With transition-state theory on optB88-vdW//r²SCAN+rVV10, we obtain for HfCl4 adsorbed on a full inhibitor layer of acetylacetone (enol) (bound by Hacac + OH* → C5H7O2* + H2O; 2.5 per nm²), less one molecule per cell, on disordered RuO$_{2}$ on Ru(0001) with an OH density of 3.8 nm⁻² (ruthenium native-oxide model) (supercell area 1.57 nm², p$_{gas}$ = 10 Pa) (remark: not checked against measurements; its electronic state is in doubt; one patch of a glass that a learned potential made; with estimated vibrations) a log10 of the equilibrium fractional coverage by the intact molecule at 250 °C, ignoring reactions of 0.0.
Calculations on interstitial H in amorphous InGaZnO4 (168-atom sample no. 2) with HSE06 (relaxed in HSE06) (remark: a learned potential made the glass; the activation energy is too high, to judge by measurements) yield a long-range E$_{m}$ from the lowest-energy site in the +1 charge state of 1.16 eV.
With scalar-relativistic Hartree-Fock, we obtain for the iodine–xenon neutral-atom pair in isolation (energies in the center-of-mass system, collision at zero impact parameter, lowest state found) (remark: not checked against measurements) a closest-approach distance at 1000 eV of 0.758 Å and a closest-approach distance at 3000 eV of 0.540 Å.
With PBEsol on HSE06 geometries, we obtain for interstitial C in diamond cubic Si (space group Fd-3m) (charge -1, spin 1/2, about Cs symmetry, nucleus: Si with 4 Si at 2.36 to 2.44 Å, 5.72 Å from the atom with the most spin) (remark: the isotropic part lacks core polarization) a ²⁹Si a$_{iso}$ of -65.4 MHz and an anisotropic part b of the silicon-29 hyperfine interaction (where A∥ = a + 2b) of -3.27 MHz.
With CCSD(T)//ωB97X-D3(BJ), we obtain for the gas-phase ion-pair dissociation e⁻ + SiCl$_{3}$Br → SiCl$_{2}$Br⁺ + Cl⁻ + e⁻ (remark: not checked against measurements) a thermochemical threshold at 0 K of 8.84 eV.
With RPBE, we obtain for the Σ37 (610)[001] symmetric tilt grain boundary in bcc W (remark: not checked against measurements) a separation energy of 5.26 J/m².
With PBEsol + Boltzmann transport, we obtain for O-adsorbed RuAl(100) (CsCl prototype, Al-terminated, one adsorbate atom per supercell) (surface cell area 142 Å²) (remark: the same calculation in r2SCAN missed its lab check on pure metals; a wider cell would probably scatter more) a surface diffuseness 1 − p (0 = fully specular) of 0.162, a dρ/d(1/t) per surface in the thick-film limit of 1.37 μΩ cm nm, a σ$_{diff}$ per defect of 21.2 Å² and a defect-induced increase in the resistivity-thickness product, scaled to a defect density of 1 nm⁻² of 1.79 μΩ cm nm.
Calculations on the gas-phase dissociative electron attachment e⁻ + Mo(NtBu)(NH2) → Mo(NtBu) + NH2⁻ with r²SCAN-D4//ωB97X-D3(BJ) (remark: not checked against measurements; a ground state's spin is unsure) yield a thermochemical threshold at 0 K of 3.76 eV.
With one-shot HSE06 on r²SCAN+rVV10 orbitals and geometries, we obtain for a free-standing (111) film of 4 cation layers cut from polar orthorhombic (Pca21) ZrO2 (polar axis c, with 1 × (OH⁻ added on the positive face and H⁺ added on the negative face) per 46 Å² cell) (remark: not checked against measurements) a surface formation energy (mean of both faces, relative to the crystal and free H2O at 0 K) of 0.91 J/m², an energy with respect to the bulk monoclinic (P21/c) phase and isolated H$_{2}$O at 0 K of 388.7 meV per cation, an E$_{rel}$ of the parent crystal (reference: bulk monoclinic P21/c) of 62.4 meV per cation and a H$_{2}$O adsorption energy per pair of charges placed on the faces, relative to the clean slab (negative if exothermic) of -1.741 eV.
With ωB97M-V//ωB97X-D3(BJ), we obtain for dissociative electron ionisation of an isolated ZrF$_{4}$(PH$_{3}$) molecule giving neutral ZrF$_{3}$(PH$_{3}$), F⁺ and 2 outgoing electrons (remark: not checked against measurements) a thermochemical threshold at 0 K of 24.15 eV.
Calculations on C on Si's site next to a vacancy of Si in 4H-SiC (space group P63mc) (4H polytype, charge -1, spin 3/2, on the hexagonal site of Si and the quasi-cubic site of Si, about Cs symmetry, nucleus: Si with 4 C at 1.87 to 1.92 Å, 1.88 Å from the atom with the most spin, mean of 2 alike) with PBEsol on HSE06 geometries yield an atomic spin population (Voronoi partitioning) of 0.012 electrons.
With PBE0-D3(BJ)//ωB97X-D3(BJ), we obtain for the gas-phase dissociative electron attachment e⁻ + AlCl(NHtBu) → AlCl + NHtBu⁻ (remark: not checked against measurements) a thermochemical threshold at 0 K of 1.66 eV.
Calculations on a short-circuited Pd(111)/ZrO$_{2}$(001)/Pd(111) capacitor with a polar Pca2_1 film (8 cation planes thick, fcc Pd strained to fit the film, abrupt single-domain model, polarization counted from cubic fluorite, at the interface that the polarization points toward) with r²SCAN+rVV10 (remark: not checked against measurements; the electrode is strained by up to 5.9%) yield a surface density of contacts between the film's O and the electrode's Pd of 7.5 per nm², a minimum distance between O in the film and Pd in the electrode of 2.22 Å, a mean separation of film O and electrode Pd atoms in contact across the interface of 2.24 Å, a surface density of contacts between the film's Zr and the electrode's Pd of 30.0 per nm², a minimum distance between Zr in the film and Pd in the electrode of 2.79 Å and a mean separation of film Zr and electrode Pd atoms in contact across the interface of 3.07 Å.
Calculations on the band of the scissor of NH2 bonded to Si (2 modes per cell) at the reacting site before the step N-H* + SiMe3Cl → N-SiMe3* + HCl on β-Si3N4(0001) with 6.0 NH2 and 6.0 NH per nm² (1.5 nm² cell) with PBEsol (remark: not checked against measurements) yield an absolute IR intensity A per cell (E-field perpendicular to the surface) of 57 km/mol.
With ωB97X-D3(BJ), we obtain for the transition-state structure for vapor-phase formation of HOSiH$_{2}$OSiH$_{2}$OSiH$_{2}$OSiH$_{2}$Cl from HCl and cyclo-(OSiH$_{2}$OSiH$_{2}$OSiH$_{2}$OSiH$_{2}$) (singlet path; second reactant: a molecular model of a siloxane ring of four Si; surface modeled: silica) a d(H–Cl) of the breaking bond of 1.80 Å, a Mayer bond index of the breaking H···Cl bond of 0.32, a d(Si–O) of the breaking bond of 1.78 Å, a Mayer bond index of the breaking Si···O bond of 0.76, a H···O separation in the nascent bond of 1.05 Å and a BO_Mayer(H–O) of the forming bond of 0.67.
Calculations on the elementary step TaHF$_{4}$(ads) + H(ads) → TaF$_{4}$(ads) + H$_{2}$(ads) on the Al-terminated (110) surface of Al$_{3}$Ta with harmonic transition-state theory on RPBE//rev-vdW-DF2 yield a log10 of the forward rate constant in site⁻¹ s⁻¹ at 200 °C and unit coverages of 6.1, a log10 of the forward rate constant in site⁻¹ s⁻¹ at 300 °C and unit coverages of 7.3, a log10 of the forward rate constant in site⁻¹ s⁻¹ at 400 °C and unit coverages of 8.2 and a log10 of the reverse rate constant in s⁻¹ at 300 °C, per site at unit coverages of 3.2.